With BLYP, we obtain for NiCuSn2 [Pmma] a DOS near E_F (about ±0.4 eV) of 0.486 states/eV per atom.
Calculations on Mg3CuO4 (magnesium copper oxide) [Pm-3m, no. 221] with r2SCAN yield a DOS near E_F (about ±0.4 eV) of 0.167 states/eV per atom and an energy of mixing ΔE_mix (reference states: MgO and CuO, both in space group Fm-3m) of -20.20 meV/atom.
Calculations on a S-on-Si substitution in β-WSi2 (x_S = 5.56%) with r2SCAN yield a lattice parameter along the a axis of 4.585 Å, a lattice parameter c of 6.650 Å, a mean dopant-site bond length (CN = 10) of 2.645 Å and a relative change in mean atomic volume of 0.855 %.
Calculations on a Si-on-Sb substitution in Sr4Bi2Sb (strontium bismuth antimonide) [I-42d, no. 122] (1/4 substitution) with HSE06 yield an energy of substitution of 2.6 eV.